Simulation summary

When an O atom (bonded to 2 Ga and 1 Zn at 1.84 to 1.93 Å) in amorphous InGaZnO4 (defect-free, quenched sample 2) is calculated with r²SCAN (remark: such values missed their lab check; a learned potential made the glass), the ¹⁷O quadrupolar coupling constant C_Q is 4.15 MHz and the EFG tensor asymmetry is 0.70.